polar orthorhombic (Pca21) ZrO2 with Y on 6.25% of the cation sites and Nb on 6.25% of the cation sites, (001) film at -2% biaxial strain, one quasi-random Zr28Y2Nb2O64 cell
functional: r²SCAN+rVV10
effective coordination number of O: 3.4
mean O bond length: 2.125 Å

Gd-doped antipolar orthorhombic Pbca Hf0.5Zr0.5O2 with 6.25% Gd on the cation sites and 1.56% charge-compensating O vacancies on the O sites, coherent with the (001) plane of the polar phase at 0% biaxial strain, in its own most stable orientation, one SQS supercell (Hf15Zr15Gd2O63)
functional: r²SCAN+rVV10
effective coordination number of O: 3.4
mean O bond length: 2.146 Å

Sc-doped antipolar orthorhombic Pbca Hf0.5Zr0.5O2 with 6.25% Sc on the cation sites and 1.56% charge-compensating O vacancies on the O sites, coherent with the (001) plane of the polar phase at -1% biaxial strain, in its own most stable orientation, one SQS supercell (Hf15Zr15Sc2O63)
functional: r²SCAN+rVV10
effective coordination number of O: 3.4
mean O bond length: 2.130 Å

monoclinic HfO2 (P21/c) alloyed with Lu and Nb at 6.25% and 6.25% of the metal sites, respectively, σ = 0, single SQS configuration, Hf28Lu2Nb2O64
functional: r²SCAN+rVV10
effective coordination number of O: 3.4
mean O bond length: 2.124 Å

antipolar orthorhombic (Pbca) Hf0.5Zr0.5O2 doped with 6.25 cat.% Si, coherent with the (001) plane of the polar phase at -2% biaxial strain, in its own most stable orientation, one SQS supercell (Hf15Zr15Si2O64)
functional: r²SCAN+rVV10
effective coordination number of O: 3.2
mean O bond length: 2.085 Å

V-substituted Hf0.5Zr0.5O2 in the antipolar orthorhombic Pbca structure with 12.5% dopant and 3.12% compensating vacancies, both on the cation sublattice, σ = 0, single SQS configuration, Zr14Hf13V4O64
functional: r²SCAN+rVV10
effective coordination number of O: 3.0
mean O bond length: 2.069 Å

tetragonal P42/nmc HfO2 with Ba and Mo substituting 6.25% and 6.25% of the cations, respectively, σ = 0, single SQS configuration, Hf28Ba2Mo2O64
functional: r²SCAN+rVV10
remark: the tetragonal cell is distorted, and is tetragonal only on average
effective coordination number of O: 3.0
mean O bond length: 2.104 Å

Ba-substituted m-phase Hf0.5Zr0.5O2 (P21/c) with a Ba cation fraction of 9.38% and a compensating O-vacancy fraction of 4.69%, σ = 0, single SQS configuration, Zr15Hf14Ba3O61
functional: r²SCAN+rVV10
effective coordination number of O: 3.2
mean O bond length: 2.129 Å

erbium-doped tetragonal Hf0.5Zr0.5O2 (space group P42/nmc) with Er on 6.25% of its cation sites and compensating vacancies on 1.56% of its O sites, σ = 0, single SQS configuration, Hf15Zr15Er2O63
functional: r²SCAN+rVV10
effective coordination number of O: 3.4
mean O bond length: 2.158 Å

Er-doped antipolar orthorhombic Pbca Hf0.5Zr0.5O2 with 12.5% Er on the cation sites and 3.12% charge-compensating O vacancies on the O sites, σ = 0, single SQS configuration, Hf14Zr14Er4O62
functional: r²SCAN+rVV10
effective coordination number of O: 3.4
mean O bond length: 2.144 Å

Pca2₁ Hf0.5Zr0.5O2 with 6.25% Ho on cation sites, compensated by vacancies on 1.56% of O sites, σ = 0, single SQS configuration, Hf15Zr15Ho2O63
functional: r²SCAN+rVV10
effective coordination number of O: 3.4
mean O bond length: 2.140 Å

wurtzite Zn0.67Mg0.33O with Li on 8.33% of the cation sites and compensating vacancies on 4.17% of the O sites, σ = 0, single SQS configuration, Zn28Mg16Li4O46
functional: r²SCAN+rVV10
effective coordination number of O: 4.0
mean O bond length: 1.958 Å

indium- and tantalum-codoped HfO2, space group Pbcn (No. 60), cation-site fractions 3.12% In and 3.12% Ta, σ = 0, single SQS configuration, Hf30InTaO64
functional: r²SCAN+rVV10
effective coordination number of O: 2.9
mean O bond length: 2.078 Å

polar orthorhombic (Pca21) Hf0.5Zr0.5O2 with Sc on 6.25% of the cation sites and F on 3.12% of the anion sites, stress-free, one quasi-random Hf15Zr15Sc2O62F2 cell
functional: r²SCAN+rVV10
effective coordination number of O: 3.4
mean O bond length: 2.135 Å
effective coordination number of F: 2.9
mean F bond length: 2.211 Å

Er-doped antipolar orthorhombic Pbca Hf0.5Zr0.5O2 with 18.8% Er on the cation sites and 4.69% charge-compensating O vacancies on the O sites, σ = 0, single SQS configuration, Hf13Zr13Er6O61
functional: r²SCAN+rVV10
remark: the antipolar phase is strongly distorted; a more distorted form of the stress-free antipolar phase is lower
effective coordination number of O: 3.4
mean O bond length: 2.153 Å

Pca2₁ Hf0.5Zr0.5O2 with 18.8% Eu on cation sites, compensated by vacancies on 4.69% of O sites, σ = 0, single SQS configuration, Hf13Zr13Eu6O61
functional: r²SCAN+rVV10
remark: the polar phase is strongly distorted; a more distorted form of the stress-free polar phase is lower
effective coordination number of O: 3.3
mean O bond length: 2.152 Å